First-principles data

At the PBE+D3(BJ) level, Hf1 Pt1 S4 (space group P2/m) (+1.6% uniaxial strain parallel to [001]) shows a lattice constant a of 5.589 Å, a unit cell dimension b of 3.588 Å, a cell length c of 5.977 Å, a ρ of 6.955 g/cm^3, a ⟨d_NN⟩ of 2.448 Å and a shortest bond length from Pt to its first coordination sphere of 2.418 Å.
At the GGA-PBEsol level, Ba1 Y2 Zr1 (space group P-6m2) (-0.5% uniaxial strain parallel to [1-100]) shows a lattice constant a of 3.519 Å, a cell length c of 11.81 Å, a ρ of 5.308 g/cm^3, a ⟨d_NN⟩ of 3.324 Å, a shortest bond length from Ba to its first coordination sphere of 3.519 Å and a longest Ba–neighbour distance in the first coordination sphere of 3.928 Å.
At the GGA-PBE level, As1 Cl2 Ge1 K1 (space group P-6m2) (3 GPa) shows a lattice constant a of 4.302 Å, a cell length c of 8.570 Å, a ρ of 3.114 g/cm^3, a ⟨d_NN⟩ of 2.619 Å, a shortest bond length from As to its first coordination sphere of 2.484 Å and a longest As–neighbour distance in the first coordination sphere of 2.484 Å.
At the GGA-PBE level, Mn1 Ni2 Zn1 (space group Pmmm) shows a lattice constant a of 2.782 Å, a unit cell dimension b of 3.191 Å, a cell length c of 5.477 Å, a ρ of 8.117 g/cm^3, a ⟨d_NN⟩ of 2.519 Å and a shortest bond length from Mn to its first coordination sphere of 2.517 Å.